According to r2SCAN+U, PdFeKF6 (P42/mmc, no. 131) has a heat of formation of -2.3 eV/atom.

According to r2SCAN+rVV10, LiBaBi (P-6m2) has a heat of formation of -1.0 eV/atom.